Simulation summary

Y$_{2}$NBr$_{2}$Cl (space group #12) was studied in r2SCAN+rVV10, where its square root of the per-axis mean-square displacement (MSD) of Y at 0 K equals 0.038 Å, its square root of the per-axis mean-square displacement (MSD) of N at 0 K equals 0.056 Å, its square root of the per-axis mean-square displacement (MSD) of Br at 0 K equals 0.045 Å and its square root of the per-axis mean-square displacement (MSD) of Cl at 0 K equals 0.054 Å.
Sc$_{4}$AsTe$_{3}$ (space group #65) was studied in r2SCAN, where its square root of the per-axis mean-square displacement (MSD) of Sc at 0 K equals 0.051 Å, its square root of the per-axis mean-square displacement (MSD) of As at 0 K equals 0.042 Å and its square root of the per-axis mean-square displacement (MSD) of Te at 0 K equals 0.038 Å.
Ag3VSe4 (space group P-43m) was studied in r2SCAN+rVV10, where its square root of the per-axis mean-square displacement (MSD) of Ag at 0 K equals 0.054 Å, its square root of the per-axis mean-square displacement (MSD) of V at 0 K equals 0.044 Å and its square root of the per-axis mean-square displacement (MSD) of Se at 0 K equals 0.049 Å.
Within r2SCAN, Ca$_{6}$PdO$_{8}$ (space group #225) is found to have a square root of the per-axis mean-square displacement (MSD) of Ca at 0 K of 0.045 Å, a square root of the per-axis mean-square displacement (MSD) of Pd at 0 K of 0.030 Å and a square root of the per-axis mean-square displacement (MSD) of O at 0 K of 0.055 Å.
Within r2SCAN, WAl$_{5}$ (space group #182) is found to have a square root of the per-axis mean-square displacement (MSD) of W at 0 K of 0.027 Å and a square root of the per-axis mean-square displacement (MSD) of Al at 0 K of 0.050 Å.
AlPS$_{4}$ (space group #112) was studied in r2SCAN+rVV10, where its square root of the per-axis mean-square displacement (MSD) of Al at 0 K equals 0.060 Å, its square root of the per-axis mean-square displacement (MSD) of P at 0 K equals 0.051 Å and its square root of the per-axis mean-square displacement (MSD) of S at 0 K equals 0.062 Å.
CoSb2-type RhP$_{2}$ was studied in r2SCAN, where its square root of the per-axis mean-square displacement (MSD) of Rh at 0 K equals 0.029 Å and its square root of the per-axis mean-square displacement (MSD) of P at 0 K equals 0.042 Å.
Sr$_{2}$WN$_{3}$ (space group #2) was studied in r2SCAN, where its square root of the per-axis mean-square displacement (MSD) of Sr at 0 K equals 0.041 Å, its square root of the per-axis mean-square displacement (MSD) of W at 0 K equals 0.028 Å and its square root of the per-axis mean-square displacement (MSD) of N at 0 K equals 0.062 Å.
Within r2SCAN+rVV10, KLi2(OH)3 (space group P21/m) is found to have a square root of the per-axis mean-square displacement (MSD) of K at 0 K of 0.064 Å, a square root of the per-axis mean-square displacement (MSD) of Li at 0 K of 0.080 Å, a square root of the per-axis mean-square displacement (MSD) of O at 0 K of 0.070 Å and a square root of the per-axis mean-square displacement (MSD) of H at 0 K of 0.135 Å.
Ag$_{4}$TiTe$_{4}$ (space group #121) was studied in r2SCAN+rVV10, where its square root of the per-axis mean-square displacement (MSD) of Ag at 0 K equals 0.052 Å, its square root of the per-axis mean-square displacement (MSD) of Ti at 0 K equals 0.045 Å and its square root of the per-axis mean-square displacement (MSD) of Te at 0 K equals 0.044 Å.
Within r2SCAN, ZnSiAsP (space group #24) is found to have a square root of the per-axis mean-square displacement (MSD) of Zn at 0 K of 0.046 Å, a square root of the per-axis mean-square displacement (MSD) of Si at 0 K of 0.047 Å, a square root of the per-axis mean-square displacement (MSD) of As at 0 K of 0.039 Å and a square root of the per-axis mean-square displacement (MSD) of P at 0 K of 0.047 Å.
Within r2SCAN, Li$_{4}$Be$_{3}$(AsO$_{4}$)$_{3}$Cl (space group #218) is found to have a square root of the per-axis mean-square displacement (MSD) of Li at 0 K of 0.084 Å, a square root of the per-axis mean-square displacement (MSD) of Be at 0 K of 0.059 Å, a square root of the per-axis mean-square displacement (MSD) of As at 0 K of 0.035 Å, a square root of the per-axis mean-square displacement (MSD) of O at 0 K of 0.056 Å and a square root of the per-axis mean-square displacement (MSD) of Cl at 0 K of 0.063 Å.
Within r2SCAN, LaCu$_{2}$O$_{4}$ (space group #15) is found to have a square root of the per-axis mean-square displacement (MSD) of La at 0 K of 0.032 Å, a square root of the per-axis mean-square displacement (MSD) of Cu at 0 K of 0.038 Å and a square root of the per-axis mean-square displacement (MSD) of O at 0 K of 0.056 Å.
Within r2SCAN+rVV10, K$_{4}$La$_{3}$NpSe$_{8}$ (space group #166) is found to have a square root of the per-axis mean-square displacement (MSD) of K at 0 K of 0.062 Å, a square root of the per-axis mean-square displacement (MSD) of La at 0 K of 0.037 Å, a square root of the per-axis mean-square displacement (MSD) of Np at 0 K of 0.033 Å and a square root of the per-axis mean-square displacement (MSD) of Se at 0 K of 0.045 Å.
AgGeTeO6 (space group C2/c) was studied in r2SCAN, where its square root of the per-axis mean-square displacement (MSD) of Ag at 0 K equals 0.037 Å, its square root of the per-axis mean-square displacement (MSD) of Ge at 0 K equals 0.035 Å, its square root of the per-axis mean-square displacement (MSD) of Te at 0 K equals 0.029 Å and its square root of the per-axis mean-square displacement (MSD) of O at 0 K equals 0.054 Å.
Within r2SCAN+rVV10, Sr$_{2}$TeI$_{2}$ (space group #164) is found to have a square root of the per-axis mean-square displacement (MSD) of Sr at 0 K of 0.048 Å, a square root of the per-axis mean-square displacement (MSD) of Te at 0 K of 0.043 Å and a square root of the per-axis mean-square displacement (MSD) of I at 0 K of 0.048 Å.
Within r2SCAN, IrN$_{2}$ (space group #14) is found to have a square root of the per-axis mean-square displacement (MSD) of Ir at 0 K of 0.022 Å and a square root of the per-axis mean-square displacement (MSD) of N at 0 K of 0.044 Å.
MgNi$_{3}$B$_{2}$ (space group #181) was studied in r2SCAN, where its square root of the per-axis mean-square displacement (MSD) of Mg at 0 K equals 0.055 Å, its square root of the per-axis mean-square displacement (MSD) of Ni at 0 K equals 0.038 Å and its square root of the per-axis mean-square displacement (MSD) of B at 0 K equals 0.058 Å.
NiInF$_{6}$ (space group #2) was studied in r2SCAN+U, where its square root of the per-axis mean-square displacement (MSD) of Ni at 0 K equals 0.038 Å, its square root of the per-axis mean-square displacement (MSD) of In at 0 K equals 0.036 Å and its square root of the per-axis mean-square displacement (MSD) of F at 0 K equals 0.063 Å.
Within r2SCAN+U, GaGeMoO6 (space group P42nm) is found to have a square root of the per-axis mean-square displacement (MSD) of Ga at 0 K of 0.035 Å, a square root of the per-axis mean-square displacement (MSD) of Ge at 0 K of 0.033 Å, a square root of the per-axis mean-square displacement (MSD) of Mo at 0 K of 0.030 Å and a square root of the per-axis mean-square displacement (MSD) of O at 0 K of 0.051 Å.
HfTeO$_{5}$ (space group #15) was studied in r2SCAN, where its square root of the per-axis mean-square displacement (MSD) of Hf at 0 K equals 0.027 Å, its square root of the per-axis mean-square displacement (MSD) of Te at 0 K equals 0.026 Å and its square root of the per-axis mean-square displacement (MSD) of O at 0 K equals 0.057 Å.
Within r2SCAN, Y4N2S3 (space group C2/m) is found to have a square root of the per-axis mean-square displacement (MSD) of Y at 0 K of 0.037 Å, a square root of the per-axis mean-square displacement (MSD) of N at 0 K of 0.055 Å and a square root of the per-axis mean-square displacement (MSD) of S at 0 K of 0.051 Å.
Within r2SCAN+rVV10, Ba$_{2}$Ca$_{2}$BiPO (space group #107) is found to have a square root of the per-axis mean-square displacement (MSD) of Ba at 0 K of 0.042 Å, a square root of the per-axis mean-square displacement (MSD) of Ca at 0 K of 0.051 Å, a square root of the per-axis mean-square displacement (MSD) of Bi at 0 K of 0.034 Å, a square root of the per-axis mean-square displacement (MSD) of P at 0 K of 0.057 Å and a square root of the per-axis mean-square displacement (MSD) of O at 0 K of 0.063 Å.
Within r2SCAN, TiTaAl (space group P63/mmc) is found to have a square root of the per-axis mean-square displacement (MSD) of Ti at 0 K of 0.041 Å, a square root of the per-axis mean-square displacement (MSD) of Ta at 0 K of 0.028 Å and a square root of the per-axis mean-square displacement (MSD) of Al at 0 K of 0.048 Å.